Compound, Symmetry, Theory, Result
tetragonal AgAuIn, P4/nmm, r²SCAN, DOS at the Fermi level 0.34 per eV per atom
monoclinic Sr₃AuIn₃, C2/m, r²SCAN, minimum gold–indium bond distance d_min 2.85 Å; distance between nearest indium atoms 3.08 Å; minimum strontium–gold bond distance d_min 3.27 Å; minimum strontium–indium bond distance d_min 3.45 Å
cubic Tl₂CdVF₆, Fm3̄m, r2SCAN+U, electron effective mass mn* (density of states) 0.71 m_e; effective DOS Nc (T = 300 K) 1.5e+19 cm^-3; energy separation to the next conduction band of the same spin 1.39 eV; energy distance to the bottom of the conduction band of opposite spin 0.11 eV; hole density-of-states effective mass 38 m_e; effective valence band density of states (300 K) 5.8e+21 cm^-3
rhombohedral Mg₃Ni₈In, R3m, r²SCAN, volume per atom 13 A^3/atom
Hf2ZrTaCo8, R3m, r²SCAN, DOS at the Fermi level 0.64 per eV per atom
tetragonal Y₃CuAl₂, P4/mmm, r²SCAN, DOS at the Fermi level 0.57 per eV per atom
cubic Rb₂YPuO₆, Fm3̄m, r²SCAN, minimum plutonium–oxygen bond distance d_min 2.01 Å; minimum yttrium–oxygen bond distance d_min 2.27 Å; minimum rubidium–oxygen bond distance d_min 3.03 Å
monoclinic CsCeCl₅, C2/c, r2SCAN+rVV10 shifted to the HSE06 gap, refractive index n (λ → ∞) 1.84; ion-clamped dielectric constant 3.39; real part of the complex refractive index at 589 nm 1.93; long-wavelength birefringence 0.144; Δn at 589 nm 0.182; Vd 10
HfMoAl, Pnma, r²SCAN, minimum molybdenum–aluminum bond distance d_min 2.61 Å; minimum hafnium–aluminum bond distance d_min 2.80 Å
tetragonal Mg₃InSn₄, P4/mmm, r²SCAN, minimum magnesium–tin bond distance d_min 3.16 Å; minimum indium–tin bond distance d_min 3.28 Å
tetragonal Mn₁₀CuGe₅, I422, r²SCAN, minimum copper–germanium bond distance d_min 2.51 Å; distance between nearest manganese atoms 2.51 Å; minimum manganese–germanium bond distance d_min 2.52 Å
rhombohedral AcInTe₂, R3̄m, HSE06, calculated Eg (direct) 1.64 eV; bandgap calculated with spin–orbit coupling (SOC) 0.95 eV; calculated direct band gap with SOC 1.55 eV
rhombohedral Li₈PuO₆, R3̄, r²SCAN, volume magnetization μ0M 0.33 T
tetragonal SrIr₄Ge₆, I4̄2m, r²SCAN, calculated band gap 0.0 eV
NaFeCl5, C2/c, r2SCAN+U+rVV10, effective mass of electrons at an angle of 3° to the crystallographic a axis 4.6 m_e; me* along b 13 m_e; me* at 3° from the ab-plane normal 24 m_e
Sc11Rh4Ga9, Cmmm, r²SCAN, volume per atom 18 A^3/atom